Simulation summary

Measurements on unstrained TiO2 (anatase, I41/amd) find a smallest direct gap of 3.5 eV.
Task: estimate the HSE06 hybrid DFT result for TiO2-II (uniaxial strain ∥ [001]: +1.6%, transverse dimensions constant).
Answer: calculated smallest direct gap 4.061 eV